Simulation summary

1. Mo3 Ta5 (space group C2/m, No. 12), (010)-oriented surface, t_film = 4.8 Å: r2SCAN meta-GGA electronic density of states near the Fermi level (within about 0.2 eV) 0.693 states/eV per atom
2. Cd2Sn2P3Sb (space group C2): PET-MAD-S 1.6 (machine-learned potential) Hill shear modulus 24.77 GPa, E_VRH 64.64 GPa, isotropic Poisson ratio (VRH) 0.305, polycrystalline P-wave velocity 4.160 km/s, transverse elastic wave velocity in the polycrystal 2.205 km/s, elastic-constant Debye temperature TD 242.8 K